Computed values

Task: estimate the HSE06 result for a (110)-cut slab of AuPdYMg (about 12 Å thick, with Ag for the outermost Au).
Answer: computed band gap 0.0 eV

Q: What does MS-B86bl give for the GaAg₃Sr(100) surface (I4mm) (7.0 Å film)?
A: The computed band gap is 0.0 eV.

Task: estimate the GGA-PBEsol result for the SnGa₂Co₂(0001) surface (P3̄m1) (4.9 Å film).
Answer: computed band gap 0.0 eV

Task: estimate the HSE06 result for a (001)-cut slab of Pd₄W (about 8 Å thick, with Ag for the outermost Pd).
Answer: computed band gap 0.0 eV